{"formula": "orthorhombic Ti2NTe", "sg": "Pmm2, #25", "case": "lattice fixed to that of Hf2NTe", "xc": "LDA", "remark": "doubtful", "mean Fermi velocity [10⁵ m/s]": 1.917}
{"formula": "cubic europium monotelluride", "sg": "Fm-3m, #225", "xc": "r²SCAN", "mean Fermi velocity [10⁵ m/s]": 1.678, "largest spin moment on one atom [μB]": 6.552, "expt.": "ordered moment 6.94 μB (NaCl type, for Eu, extrapolated to 0 K)"}
{"formula": "hexagonal vanadium(III) nitride", "sg": "P63/mmc, #194", "xc": "PBEsol", "remark": "doubtful", "mean Fermi velocity [10⁵ m/s]": 2.658}
{"formula": "rock-salt silver monofluoride", "case": "under biaxial strain of +0.5% in the (110) plane", "xc": "PBEsol", "mean Fermi velocity [10⁵ m/s]": 2.148, "energy relative to the unstrained cell [meV/atom]": -0.052, "mean in-plane stress, positive in tension [GPa]": -0.114}
{"formula": "rhombohedral InAlNSb", "sg": "R3m, #160", "case": "under +1.5% shear between [0001] and [1-100]", "xc": "PBE", "remark": "doubtful", "mean Fermi velocity [10⁵ m/s]": 3.953}
{"formula": "trigonal PbSnBi2", "sg": "P3m1, #156", "case": "under biaxial strain of +1.5% in the (0001) plane", "xc": "MS2", "remark": "doubtful", "mean Fermi velocity [10⁵ m/s]": 5.609}
{"formula": "Heusler MnCo2Sb", "sg": "Fm-3m", "xc": "PBE", "mean Fermi velocity [10⁵ m/s]": 5.501, "largest spin moment on one atom [μB]": 3.429}
{"formula": "delafossite PdCoO2", "case": "-4.5% axial strain in the [1-100] direction", "xc": "PBE", "mean Fermi velocity [10⁵ m/s]": 5.539, "energy relative to the unstrained cell [meV/atom]": 17.15, "uniaxial stress, positive in tension [GPa]": -11.53}
{"formula": "NiCu", "sg": "Pm-3m", "case": "on the lattice of NiAl", "xc": "PBE", "mean Fermi velocity [10⁵ m/s]": 1.986, "largest spin moment on one atom [μB]": 0.220}
{"formula": "cubic ruthenium monosilicide", "sg": "Fm-3m, #225", "xc": "PBEsol", "mean Fermi velocity [10⁵ m/s]": 3.652, "energy relative to the P213 structure [meV/atom]": 693.1}
{"formula": "cubic In2Pb", "sg": "Fm-3m, #225", "case": "lattice fixed to that of Mg2Pb", "xc": "PBEsol", "mean Fermi velocity [10⁵ m/s]": 10.26, "Drude plasma energy (mean over directions) [eV]": 5.699, "resistivity times mean free path, ρλ (mean over directions) [10⁻¹⁶ Ω m²]": 18.24}
{"formula": "cubic TiPt", "sg": "Pm-3m, #221", "case": "lattice fixed to that of TiFe", "xc": "PW91", "remark": "doubtful", "mean Fermi velocity [10⁵ m/s]": 4.616}
{"formula": "FeIr2Ni", "sg": "P-6m2", "xc": "PBEsol", "mean Fermi velocity [10⁵ m/s]": 3.261, "spin polarisation near the Fermi level [%]": 33.06, "largest spin moment on one atom [μB]": 1.695, "Drude plasma energy (mean over directions) [eV]": 6.054, "Drude plasma energy (in the basal plane) [eV]": 6.571, "Drude plasma energy (along c) [eV]": 4.856}
{"formula": "Cu3Au-type NaPb3", "xc": "PBEsol", "remark": "doubtful", "mean Fermi velocity [10⁵ m/s]": 6.000}
{"formula": "hexagonal zirconium(III) nitride", "sg": "P63/mmc, #194", "case": "under biaxial strain of -1% in the (11-20) plane", "xc": "PBEsol", "remark": "doubtful", "mean Fermi velocity [10⁵ m/s]": 4.787}
{"formula": "L12 Pt3Ag", "case": "under biaxial strain of +1% in the (110) plane", "xc": "LDA", "remark": "doubtful", "mean Fermi velocity [10⁵ m/s]": 4.083}
{"formula": "SiSn", "sg": "Fm-3m", "xc": "PBEsol", "mean Fermi velocity [10⁵ m/s]": 12.91, "energy relative to the P-3m1 structure [meV/atom]": 43.37}
{"formula": "hexagonal hafnium(III) nitride", "sg": "P63/mmc, #194", "xc": "r²SCAN", "remark": "doubtful", "mean Fermi velocity [10⁵ m/s]": 5.103}
{"formula": "Co2BeGa", "sg": "Fm-3m", "case": "on the lattice of Co2MnGa", "xc": "PBEsol", "mean Fermi velocity [10⁵ m/s]": 3.592, "largest spin moment on one atom [μB]": 0.000, "Drude plasma energy (mean over directions) [eV]": 4.935, "resistivity times mean free path, ρλ (mean over directions) [10⁻¹⁶ Ω m²]": 10.12}
{"formula": "hexagonal HfTiN2", "sg": "P-6m2, #187", "xc": "RPBE", "remark": "doubtful", "mean Fermi velocity [10⁵ m/s]": 4.299}
{"formula": "gamma-CuTi-type TiAg", "case": "under biaxial strain of +0.75% in the (001) plane", "xc": "PW91", "remark": "doubtful", "mean Fermi velocity [10⁵ m/s]": 2.783}
{"formula": "hexagonal copper monofluoride", "sg": "P63/mmc, #194", "xc": "PBE", "mean Fermi velocity [10⁵ m/s]": 1.435}
{"formula": "hexagonal indium(II) selenide", "sg": "P63mc, #186", "xc": "revTPSS", "remark": "doubtful", "mean Fermi velocity [10⁵ m/s]": 4.628}
{"formula": "hexagonal AlSn", "sg": "P-6m2, #187", "case": "-4.5% axial strain in the [0001] direction", "xc": "LDA", "remark": "doubtful", "mean Fermi velocity [10⁵ m/s]": 12.03, "energy relative to the unstrained cell [meV/atom]": 18.17}
{"formula": "cubic rhenium(VI) oxide", "sg": "Pm-3m, #221", "case": "under biaxial strain of +0.5% in the (110) plane", "xc": "PBEsol", "mean Fermi velocity [10⁵ m/s]": 8.562, "energy relative to the unstrained cell [meV/atom]": 0.812, "mean in-plane stress, positive in tension [GPa]": 2.235}
{"formula": "trigonal HfVC", "sg": "P3m1, #156", "xc": "PBE", "mean Fermi velocity [10⁵ m/s]": 2.145, "spin polarisation near the Fermi level [%]": -10.88, "largest spin moment on one atom [μB]": 0.322}
{"formula": "HfZrN2", "sg": "P-6m2", "case": "-0.8% biaxial strain in the (0001) plane", "xc": "LDA", "remark": "doubtful", "mean Fermi velocity [10⁵ m/s]": 4.946}
{"formula": "trigonal WNb2", "sg": "P-3m1, #164", "xc": "PBEsol", "remark": "doubtful", "mean Fermi velocity [10⁵ m/s]": 5.009}
{"formula": "hexagonal titanium(III) nitride", "sg": "P63/mmc, #194", "xc": "r²SCAN", "remark": "doubtful", "mean Fermi velocity [10⁵ m/s]": 3.788}
{"formula": "theta-CuGa2", "sg": "P4/mmm, #123", "case": "under biaxial strain of +4.5% in the (001) plane", "xc": "LDA", "remark": "doubtful", "mean Fermi velocity [10⁵ m/s]": 10.42, "energy relative to the unstrained cell [meV/atom]": 24.42}
{"formula": "body-centered cubic metallic silver", "xc": "PBE", "mean Fermi velocity [10⁵ m/s]": 13.56, "elastic constant C11 [GPa]": 83.00, "elastic constant C12 [GPa]": 91.90, "elastic constant C44 [GPa]": 52.68}
{"formula": "HfMoN2", "sg": "P-3m1", "xc": "r2SCAN+rVV10", "mean Fermi velocity [10⁵ m/s]": 3.781}